First-principles data

The reaction O-AlEt2* + H2O2 → O-AlEt(OOH)* + C2H6 (co-reactant's ligand exchange; following O-H* + AlEt3 → O-AlEt2* + C2H6; the grafted Al is bonded to one O and one OH of the surface) on OH-terminated α-cristobalite SiO$_{2}$(101) with 4.9 OH nm⁻² as single silanols (computational cell spanning 1.63 nm^2) was studied in HSE06-D3(BJ)//r2SCAN+rVV10 with a CCSD(T) cluster correction (remark: not checked against measurements; includes a rearrangement of the surface), where its adsorption energy before reaction (negative if bound) equals -0.85 eV.
Within HSE06-D3(BJ)//r2SCAN+rVV10, the etch step (*Si)(*SiH)2Si• + SF6(g) → (*Si)(*SiH)2SiF + SF5(g) (the dangling bond taking F from SF6) on hydrogen-terminated silicon (110) with one Si-H bond per top-layer atom (lateral cell size: 1.25 nm²) (remark: not checked against measurements) is found to have an adsorption energy before reaction (negative if bound) of -0.18 eV, a reaction energy (from the separated reactants to the separated products) of -1.35 eV, a reaction energy (from the separated reactants to the adsorbed products, before desorption) of -1.60 eV and a desorption energy of the gaseous product of 0.25 eV.